Calculated properties

| Compound | Space group | Theory | Result |
|---|---|---|---|
| Ba2Ca | R-3m | r2SCAN | lightness (L*) 80; a* value 3; CIELAB yellow-blue coordinate b* -3; CIE 1976 a,b chroma 4 |
| LiMnIn2Br5 | Cmc2_1 | r2SCAN+U+rVV10 shifted to the HSE06 gap | theoretical absorption edge offset above E_g 0.38 eV; threshold energy for direct absorption of 10 per micrometer 3.49 eV; direct-transition absorption coefficient α(589 nm) 0.00 per μm; limiting efficiency of a 0.5-micrometre-thick solar cell based on the direct absorption spectrum 7.4 % |
| PdSb2O4 | P4/ncc | r2SCAN | Im ε_inter at ħω = 0.5 eV 0.05; Im ε_inter at ħω = 0.75 eV 1.3; Im ε_inter at ħω = 1 eV 1.2; Im ε_inter at ħω = 1.25 eV 0.55; Im ε_inter at ħω = 1.5 eV 0.36; Im ε_inter at ħω = 2 eV 1.1 |
| Mg6GaSn | P4/mmm | r2SCAN | (ρλ)_max (worst transport axis) 11.5 ×10⁻¹⁶ Ω m² |
| CrP4O12 | C2/c | r2SCAN+U | magnetization M 0.12 μB/atom |
| Na3POSe3 | Cmc2_1 | r2SCAN | energy above the ground-state hull 0.0 meV/atom; cohesive energy of the solid 3.41 eV/atom; ρ_calc 3.22 g/cm^3 |
| SrRh2P4 | I4/mmm | r2SCAN | shortest P–P bond length 2.22 angstrom; closest Rh–P contact distance 2.30 angstrom; closest Sr–P contact distance 3.20 angstrom |
| Y2MnB10 | Pbam | r2SCAN | free-carrier plasma frequency 1.81 eV; r.m.s. Fermi speed 2.65 ×10⁵ m/s; λ × ρ_0 42.4 ×10⁻¹⁶ Ω m²; smallest intraband plasma frequency 1.01 eV; maximum plasma frequency 2.62 eV; resistivity–mean free path product along the best axis 21.9 ×10⁻¹⁶ Ω m² |